Calculated properties

GGA-PBEsol gives Mg$_{3}$AlN$_{3}$ (No. 123) a minimum optical phonon frequency ω$_{min}$ at the Γ point (imaginary modes negative) of 137.6 cm-1.